{"compound": "amorphous Ta2O5–HfO2–ZnO–Nb2O5 (43 mol% Ta2O5, 38.5 mol% HfO2, 13.3 mol% ZnO, 5.2 mol% Nb2O5)", "method": "r²SCAN", "remark": "a learned potential made the glass", "static dielectric constant ε_0": 19.594}